Calculated properties

| compound | space group | system | theory | remark | Arrhenius activation energy at 300 °C of the net-transport (not tracer) diffusivity of Hf (along c) [eV] | log10 of the net-transport (not tracer) diffusivity of Hf in cm²/s at 100 °C (along c) | log10 of the net-transport (not tracer) diffusivity of Hf in cm²/s at 300 °C (along c) | log10 of the net-transport (not tracer) diffusivity of Hf in cm²/s at 400 °C (along c) |
|---|---|---|---|---|---|---|---|---|
| Al₃Hf | I4/mmm | tI8 (D0_22) structure, exact stoichiometry | RPBE + transition-state theory with r2SCAN vibrations | the same calculation in r2SCAN missed its lab check on diffusion in compounds; a lower path may exist | 4.24 | -57.6 | -37.7 | -32.2 |